Within DFT (r2SCAN), TiPt₅Ga (space group P4/mmm, tetragonal) is found to have a Ti 3d contribution to N(E_F) in states per eV per Ti atom of 0.20, a Pt 5d contribution to N(E_F) in states per eV per Pt atom of 0.35, a Ga 4s contribution to N(E_F) in states per eV per Ga atom of 0.018 and a Ga 4p contribution to N(E_F) in states per eV per Ga atom of 0.11. Within DFT (r2SCAN), VRh₆Zn₅ (space group Cmmm, orthorhombic) is found to have a V 3d contribution to N(E_F) in states per eV per V atom of 0.87, a Rh 4d contribution to N(E_F) in states per eV per Rh atom of 0.50 and a Zn 3d contribution to N(E_F) in states per eV per Zn atom of 0.021. Within DFT (r2SCAN), Zr₃Pd₄ (space group R3̄, rhombohedral) is found to have a Zr 4d contribution to N(E_F) in states per eV per Zr atom of 0.78 and a Pd 4d contribution to N(E_F) in states per eV per Pd atom of 0.14. Within DFT (r2SCAN), Ti₆In₂C (space group Fm3̄m, cubic) is found to have a Ti 3d contribution to N(E_F) in states per eV per Ti atom of 1.15, an In 5s contribution to N(E_F) in states per eV per In atom of 0.001, an In 5p contribution to N(E_F) in states per eV per In atom of 0.039 and a C 2p contribution to N(E_F) in states per eV per C atom of 0.017. Within DFT (r2SCAN), ScAg8Zn2 (space group C2/m) is found to have a Sc 3d contribution to N(E_F) in states per eV per Sc atom of 0.78, an Ag 4d contribution to N(E_F) in states per eV per Ag atom of 0.035 and a Zn 3d contribution to N(E_F) in states per eV per Zn atom of 0.004. Fe₆CN (space group R3̄, rhombohedral) was studied in DFT (r2SCAN), where its Fe 3d contribution to N(E_F) in states per eV per Fe atom equals 0.73, its C 2p contribution to N(E_F) in states per eV per C atom equals 0.23 and its N 2p contribution to N(E_F) in states per eV per N atom equals 0.28. Sc₄GeTe₃ (space group I4/mmm, tetragonal) was studied in DFT (r2SCAN), where its Sc 3d contribution to N(E_F) in states per eV per Sc atom equals 0.84, its Ge 4s contribution to N(E_F) in states per eV per Ge atom equals 0.002, its Ge 4p contribution to N(E_F) in states per eV per Ge atom equals 0.076, its Te 5s contribution to N(E_F) in states per eV per Te atom equals 0.004 and its Te 5p contribution to N(E_F) in states per eV per Te atom equals 0.048. Within DFT (r2SCAN), LaCo₂Al₅ (space group Immm, orthorhombic) is found to have a La 5d contribution to N(E_F) in states per eV per La atom of 0.48, a La 4f contribution to N(E_F) in states per eV per La atom of 0.096, a Co 3d contribution to N(E_F) in states per eV per Co atom of 0.94 and an Al 3p contribution to N(E_F) in states per eV per Al atom of 0.27. Within DFT (r2SCAN), Ag₃Au₄Al₂ (space group C2/m, monoclinic) is found to have an Ag 4d contribution to N(E_F) in states per eV per Ag atom of 0.052, an Au 5d contribution to N(E_F) in states per eV per Au atom of 0.073 and an Al 3p contribution to N(E_F) in states per eV per Al atom of 0.40. TaNi3Pt4 (space group I4/mmm) was studied in DFT (r2SCAN), where its Ta 5d contribution to N(E_F) in states per eV per Ta atom equals 0.31, its Ni 3d contribution to N(E_F) in states per eV per Ni atom equals 1.02 and its Pt 5d contribution to N(E_F) in states per eV per Pt atom equals 0.38. Within DFT (r2SCAN), Sc₂Ni₅AlB₂ (space group P4/mbm, tetragonal) is found to have a Sc 3d contribution to N(E_F) in states per eV per Sc atom of 0.61, a Ni 3d contribution to N(E_F) in states per eV per Ni atom of 0.65, an Al 3p contribution to N(E_F) in states per eV per Al atom of 0.25 and a B 2p contribution to N(E_F) in states per eV per B atom of 0.40. Within DFT (r2SCAN), Y₃RuPt₂InSn₂ (space group Amm2, orthorhombic) is found to have an Y 4d contribution to N(E_F) in states per eV per Y atom of 0.73, a Ru 4d contribution to N(E_F) in states per eV per Ru atom of 1.32, a Pt 5d contribution to N(E_F) in states per eV per Pt atom of 0.17, an In 5s contribution to N(E_F) in states per eV per In atom of 0.022, an In 5p contribution to N(E_F) in states per eV per In atom of 0.73 and a Sn 5s contribution to N(E_F) in states per eV per Sn atom of 0.022. Y₄C₂TeS (space group P6̄m2, hexagonal) was studied in DFT (r2SCAN), where its Y 4d contribution to N(E_F) in states per eV per Y atom equals 0.15, its C 2p contribution to N(E_F) in states per eV per C atom equals 0.041, its Te 5s contribution to N(E_F) in states per eV per Te atom equals 0.001, its Te 5p contribution to N(E_F) in states per eV per Te atom equals 0.26 and its S 3p contribution to N(E_F) in states per eV per S atom equals 0.013. Within DFT (r2SCAN), Sc₃CoAl (space group C2/m, monoclinic) is found to have a Sc 3d contribution to N(E_F) in states per eV per Sc atom of 0.74, a Co 3d contribution to N(E_F) in states per eV per Co atom of 0.55 and an Al 3p contribution to N(E_F) in states per eV per Al atom of 0.41. SrRh₃P₂ (space group C2/m, monoclinic) was studied in DFT (r2SCAN), where its Sr 4d contribution to N(E_F) in states per eV per Sr atom equals 0.20, its Rh 4d contribution to N(E_F) in states per eV per Rh atom equals 0.49 and its P 3p contribution to N(E_F) in states per eV per P atom equals 0.25. Within DFT (r2SCAN), Sc₂ZrCu₃Al₃ (space group Amm2, orthorhombic) is found to have a Sc 3d contribution to N(E_F) in states per eV per Sc atom of 0.79, a Zr 4d contribution to N(E_F) in states per eV per Zr atom of 1.05, a Cu 3d contribution to N(E_F) in states per eV per Cu atom of 0.093 and an Al 3p contribution to N(E_F) in states per eV per Al atom of 0.30. Cs2InSbI6 (space group R-3) was studied in r2SCAN+rVV10, where its In 5s contribution to N(E_F) in states per eV per In atom equals 0.00, its In 5p contribution to N(E_F) in states per eV per In atom equals 0.011, its Sb 5s contribution to N(E_F) in states per eV per Sb atom equals 0.00, its Sb 5p contribution to N(E_F) in states per eV per Sb atom equals 0.019 and its I 5p contribution to N(E_F) in states per eV per I atom equals 0.001. Within DFT (r2SCAN), V12PdSi3 (space group Pmmm) is found to have a V 3d contribution to N(E_F) in states per eV per V atom of 1.17, a Pd 4d contribution to N(E_F) in states per eV per Pd atom of 0.30 and a Si 3p contribution to N(E_F) in states per eV per Si atom of 0.16. SrMgPdGe₂ (space group I4̄m2, tetragonal) was studied in DFT (r2SCAN), where its Sr 4d contribution to N(E_F) in states per eV per Sr atom equals 0.26, its Pd 4d contribution to N(E_F) in states per eV per Pd atom equals 0.27, its Ge 4s contribution to N(E_F) in states per eV per Ge atom equals 0.031 and its Ge 4p contribution to N(E_F) in states per eV per Ge atom equals 0.40. La6Mg23P (space group Fm-3m) was studied in DFT (r2SCAN), where its La 5d contribution to N(E_F) in states per eV per La atom equals 1.79, its La 4f contribution to N(E_F) in states per eV per La atom equals 0.11 and its P 3p contribution to N(E_F) in states per eV per P atom equals 0.061. Y6NiSn2 (space group P-62m) was studied in DFT (r2SCAN), where its Y 4d contribution to N(E_F) in states per eV per Y atom equals 0.68, its Ni 3d contribution to N(E_F) in states per eV per Ni atom equals 0.28, its Sn 5s contribution to N(E_F) in states per eV per Sn atom equals 0.009 and its Sn 5p contribution to N(E_F) in states per eV per Sn atom equals 0.35. Within DFT (r2SCAN), Ta₅Rh (space group Cmmm, orthorhombic) is found to have a Ta 5d contribution to N(E_F) in states per eV per Ta atom of 0.59 and a Rh 4d contribution to N(E_F) in states per eV per Rh atom of 0.33. Within DFT (r2SCAN), CrRh (space group Cmmm, orthorhombic) is found to have a Cr 3d contribution to N(E_F) in states per eV per Cr atom of 0.76 and a Rh 4d contribution to N(E_F) in states per eV per Rh atom of 0.62. ScNi₄Ir (space group F4̄3m, cubic) was studied in DFT (r2SCAN), where its Sc 3d contribution to N(E_F) in states per eV per Sc atom equals 0.39, its Ni 3d contribution to N(E_F) in states per eV per Ni atom equals 1.14 and its Ir 5d contribution to N(E_F) in states per eV per Ir atom equals 1.25. La₂Sc₂Si₂C (space group I4/mmm, tetragonal) was studied in DFT (r2SCAN), where its La 5d contribution to N(E_F) in states per eV per La atom equals 0.15, its La 4f contribution to N(E_F) in states per eV per La atom equals 0.013, its Sc 3d contribution to N(E_F) in states per eV per Sc atom equals 0.075, its Si 3p contribution to N(E_F) in states per eV per Si atom equals 0.030 and its C 2p contribution to N(E_F) in states per eV per C atom equals 0.022. Within DFT (r2SCAN), Fe5Ni6Rh (space group Cmmm) is found to have a Fe 3d contribution to N(E_F) in states per eV per Fe atom of 0.59, a Ni 3d contribution to N(E_F) in states per eV per Ni atom of 0.38 and a Rh 4d contribution to N(E_F) in states per eV per Rh atom of 0.42. Within DFT (r2SCAN), MnFeRh₄Ga₂ (space group P4/mmm, tetragonal) is found to have a Mn 3d contribution to N(E_F) in states per eV per Mn atom of 0.14, a Fe 3d contribution to N(E_F) in states per eV per Fe atom of 0.099, a Rh 4d contribution to N(E_F) in states per eV per Rh atom of 0.11, a Ga 4s contribution to N(E_F) in states per eV per Ga atom of 0.014 and a Ga 4p contribution to N(E_F) in states per eV per Ga atom of 0.087. Within DFT (r2SCAN), SrScPt₂Cu (space group I4̄m2, tetragonal) is found to have a Sr 4d contribution to N(E_F) in states per eV per Sr atom of 0.43, a Sc 3d contribution to N(E_F) in states per eV per Sc atom of 0.73, a Pt 5d contribution to N(E_F) in states per eV per Pt atom of 0.14 and a Cu 3d contribution to N(E_F) in states per eV per Cu atom of 0.15. Within DFT (r2SCAN), Sr₂IrN₂ (space group I4/mmm, tetragonal) is found to have a Sr 4d contribution to N(E_F) in states per eV per Sr atom of 0.25, an Ir 5d contribution to N(E_F) in states per eV per Ir atom of 0.97 and a N 2p contribution to N(E_F) in states per eV per N atom of 0.40. CaMgAuAl (space group C2/m, monoclinic) was studied in DFT (r2SCAN), where its Ca 3d contribution to N(E_F) in states per eV per Ca atom equals 0.42, its Au 5d contribution to N(E_F) in states per eV per Au atom equals 0.056 and its Al 3p contribution to N(E_F) in states per eV per Al atom equals 0.47. Sr₂Zn₃InGe₄ (space group P4̄m2, tetragonal) was studied in DFT (r2SCAN), where its Sr 4d contribution to N(E_F) in states per eV per Sr atom equals 0.12, its Zn 3d contribution to N(E_F) in states per eV per Zn atom equals 0.008, its In 5s contribution to N(E_F) in states per eV per In atom equals 0.10, its In 5p contribution to N(E_F) in states per eV per In atom equals 0.081, its Ge 4s contribution to N(E_F) in states per eV per Ge atom equals 0.032 and its Ge 4p contribution to N(E_F) in states per eV per Ge atom equals 0.22. Within DFT (r2SCAN), MnRuIr₂ (space group I4/mmm, tetragonal) is found to have a Mn 3d contribution to N(E_F) in states per eV per Mn atom of 0.49, a Ru 4d contribution to N(E_F) in states per eV per Ru atom of 0.92 and an Ir 5d contribution to N(E_F) in states per eV per Ir atom of 0.72.